First-principles data

Calculations on KRbLiHgF6 (F-43m) with PBEsol yield an average DOS within approximately ±0.4 eV of the Fermi level of 0.452 states/eV per atom, a Hill-averaged shear modulus G_H of 14.93 GPa, a Hill-averaged Young's modulus of 40.28 GPa, a maximum zone-centre phonon frequency ω_max of the modelled cell of 443.3 1/cm and a longitudinal sound speed in the polycrystalline material of 3.587 km/s. Calculations on the neutral Al vacancy (VAl) (4-fold site) in Al4Ta2C5 (C2/m) (calculated in a cell of 33 atoms) with mBEEF yield an average DOS within approximately ±0.4 eV of the Fermi level of 0.281 states/eV per atom. Calculations on Zn substituting for Pd in Sc4PdNi2Cu (R-3m) (1 in 4) with vdW-DF3-opt1 yield an average DOS within approximately ±0.4 eV of the Fermi level of 0.735 states/eV per atom. Calculations on the neutral Hf vacancy (VHf) in HfZrCr4 (F-43m) (calculated in a cell of 24 atoms) with PBEsol yield an average DOS within approximately ±0.4 eV of the Fermi level of 1.123 states/eV per atom. With r2SCAN, we obtain for the neutral Ni vacancy (VNi) (site 2 of 2) in G-phase Ti6Ni7Al16 (calculated in a cell of 29 atoms) an average DOS within approximately ±0.4 eV of the Fermi level of 0.409 states/eV per atom. With r²SCAN+D3(BJ), we obtain for Au4AgCu2Sn5 (P3m1) an average DOS within approximately ±0.4 eV of the Fermi level of 0.355 states/eV per atom. With HISS, we obtain for Zr substituting for Ti in TiTaN (P3m1) (11.1% Zr) an average DOS within approximately ±0.4 eV of the Fermi level of 0.195 states/eV per atom. With BLYP, we obtain for a neutral O interstitial in Zr3TiNb2N6 (P1) (24-atom cell) an average DOS within approximately ±0.4 eV of the Fermi level of 0.332 states/eV per atom.